First-principles data

BaAg3Sn in No. 107, Cu_Ag (5-fold site), sublattice concentration 1/15 by r2SCAN+D3(BJ) → substitution energy 0.30 eV
TaNbCo3Al3 in No. 99, neutral Ta_Nb, 32-atom supercell, referenced to the pure elements by hybrid DFT (HSE06) (remark: doubtful: it includes the strain energy of another functional's geometry) → ΔE_f 0.20 eV
WMoS2Se2 in C2/m by vdW-DF3-opt2 (remark: doubtful: it includes the strain energy of another functional's geometry) → enthalpy of formation -0.80 eV/atom
(10-10) YZn2Ga surface in No. 194, 11.1 Å thick film by PET-OMat-S (machine-learned potential) → specific surface energy 1.10 J/m^2
(100) Li2SrAsH surface in No. 63, 8.4 Å thick film by DFT (r2SCAN) → E_vac − E_CBM 2.03 eV
RbMnO2 in No. 2 by AK13 (remark: not the ground state) → highest spin magnetic moment among all atomic sites 3.747 Bohr magnetons
K2CaSnO4 in P2/m, Cl substituting for O (next to 1 Ca and 2 Sn), 1 in 16 by BLYP (remark: doubtful: it includes the strain energy of another functional's geometry) → substitution energy 2.02 eV
CaCdI4 in No. 12, 2D form, 2-layer by r2SCAN+D3(BJ)+SOC → calculated minimum direct energy gap 2.741 eV
paramontroseite VO2 in No. 62, La_V, sublattice concentration 1/8 by DFT (r2SCAN) → mean distance between the dopant and its 6 nearest neighbours 2.425 angstrom, volume change per atom 15.77 %
Hf6PtAl2 in No. 189, neutral Vac_Hf (12-fold site), 27 atoms per supercell by DFT (LDA) → near-Fermi-level density of states (DOS, window half-width ≈ 0.4 eV) 0.931 states/eV per atom
Ba2CdTeO6 in No. 225 by DFT (PBEsol) → volume 14.5 Å3/atom
PdAu in No. 12 by vdW-DF-C09 → near-Fermi-level density of states (DOS, window half-width ≈ 0.4 eV) 0.948 states/eV per atom
ScTiMn4 in No. 216 by PBEsol+DMFT → largest lasting magnetic moment of any d shell in the paramagnetic regime 0.798 Bohr magnetons, largest instantaneous d-shell moment m_inst 2.212 Bohr magnetons
RbScHgF6 in No. 149 by DFT (PBEsol) → enthalpy of formation -2.86 eV/atom
La3FeGa3Ge2 in P31m, neutral La interstitial, 27-atom cell by HSE12s → near-Fermi-level density of states (DOS, window half-width ≈ 0.4 eV) 0.363 states/eV per atom
InAlPSb in No. 156 by mBEEF (remark: doubtful: it includes the strain energy of another functional's geometry) → enthalpy of formation -0.28 eV/atom
KThCuS3 in Cmcm, neutral Cu-on-S antisite (5-fold site), 36-atom cell by DFT (PBEsol) → net spin magnetic moment per cell 1 Bohr magnetons, highest spin magnetic moment among all atomic sites 0.101 Bohr magnetons
Ni2AgIn2, (11-20) film, about 9 Å thick, with Co for the outermost Ag by BEEF-vdW → near-Fermi-level density of states (DOS, window half-width ≈ 0.2 eV) 0.765 states/eV per atom, near-E_F spin polarization -30.94 %, highest spin magnetic moment among all atomic sites 1.585 Bohr magnetons
(10-10) YPd2Sn surface in No. 194, 3.9 Å thick film by mBEEF (remark: doubtful: it includes the strain energy of another functional's geometry) → specific surface energy 1.50 J/m^2
(10-10) Y3AsS2 surface in No. 164, 6.8 Å thick film by DFT (PBEsol) → specific surface energy 1.37 J/m^2
(110) RuPtZnAl surface in No. 216, 17.0 Å thick film by PET-MAD-S 1.6 (machine-learned potential) → specific surface energy 1.99 J/m^2
V13Mo3 in No. 38, neutral Va_Mo (next to 3 Mo and 11 V), 32-atom supercell, Mo-rich conditions by DFT (r2SCAN) → ΔE_f 3.09 eV
PbCdSn2SeS3 in No. 8 by PET-MAD-S 1.6 (machine-learned potential) (remark: doubtful: the cell and its end members may not have kept one structure) → mixing enthalpy with respect to C2/m PbCdSn2Se4 and C2/m PbCdSn2S4 3.207 meV per atom
Sr2CaZn3Sn4 in No. 115, neutral Zn_Sn (site 2 of 3), 30 atoms per supercell by AM05 → near-Fermi-level density of states (DOS, window half-width ≈ 0.4 eV) 0.323 states/eV per atom